Calculated properties

A nearest-neighbor Ga_Si–P_C pair in 4H-SiC (4H, q = 0, Cs symmetry) was studied in r²SCAN, where its mean P–Si distance (defect P to 3 Si neighbours) equals 2.123 Å and its net spin magnetic moment equals 0 Bohr magnetons.